First-principles data

According to r2SCAN+rVV10, the (331) facet of Hf1 Os1 Te1 (F-43m, No. 216) has a γ_surf of 1.83 J/m^2. At the r2SCAN+rVV10 level, O4 Se1 Ti1 (P212121, No. 19) shows a V/N of 12.9 A^3/atom. At the DFT-r2SCAN level, boron monosulfide (I4/m, No. 87) shows an electronic dielectric constant of 6.18, a wavenumber of the lowest optical phonon at the Γ point of 105 cm⁻¹, a wavenumber of the highest vibrational mode at the Brillouin zone center with TO–LO splitting of 967 cm⁻¹ and a mean infrared-active phonon frequency of 607 cm⁻¹. At the DFT-PBEsol level, Zr4Pd2O (Fd-3m) shows a net magnetic moment μ of 0.00 μB per atom. At the DFT-r2SCAN level, Ba6 F1 H12 N1 Ru2 (P4/mnc, No. 128) shows a V/N of 14.9 A^3/atom. At the DFT-PBEsol level, Ba2 O6 Ta1 Ti1 (Fm-3m, No. 225) shows a bulk elastic modulus of 181 GPa. According to DFT-HSE06, Ti3O3N2 (Cmcm) has a net magnetic moment μ of 0.00 μB per atom. At the DFT-HSE06 level, Ba3 K2 O15 Ta2 W2 (P-3m1, No. 164) (temperature: 300) shows a c-axis lattice thermal conductivity at 300 K from the Boltzmann transport equation with HSE06 of 0.74 W/m·K.